Calculated properties

At the r²SCAN level, Li₂MgZrO₄ (I4̄m2, tetragonal) shows a net magnetic moment μ of 0.00 μB per atom.

According to r²SCAN, lithium metagermanate (Li₂GeO₃) (Cmc2₁, orthorhombic) has a bulk elastic modulus of 76 GPa.

As measured, Fe3C (cementite, Pnma) has a density of 7.694 g/cm³. At the r²SCAN level, epsilon-triiron carbide shows a density ρ of 7.33 g cm⁻³, an energy above the convex hull of competing phases of 149 meV per atom, an E_coh of 5.25 eV atom⁻¹ and a density of states at the Fermi level of 0.57 per eV per atom.

At the r²SCAN level, Dy₃NiGaSe₇ (P6₃, hexagonal) (remark: 4f moments left out) shows a net magnetic moment μ of 0.00 μB per atom.

According to HSE06, ZrSnF₆ (P2/c, monoclinic) has a calculated VBM–CBM gap of 5.03 eV.

According to r²SCAN, Sc₂Re₂B₂C (C2/m, monoclinic) has a volume of 12.7 Å³ per atom.

According to r²SCAN, TiNb₂C₃ (C2/c, monoclinic) has a shear modulus G of 215 GPa and a modulus of elasticity in tension of 520 GPa.

At the r²SCAN level, ordered Ge₀.₅Si₀.₅S₂ (I4̄, tetragonal) shows a density ρ of 2.72 g cm⁻³, an energy above the convex hull of competing phases of 9 meV per atom and an E_coh of 3.97 eV atom⁻¹.